Simulation summary

When I12NiSc7 [R-3, No. 148] is calculated with r2SCAN+rVV10 (remark: the magnetic order is undecided), the site magnetic moment (max.) is 0.51 Bohr magnetons, the spontaneous magnetization is 0.00 T and the energy gain of the FM state over the most stable alternative spin configuration is 0.0 meV per magnetic atom.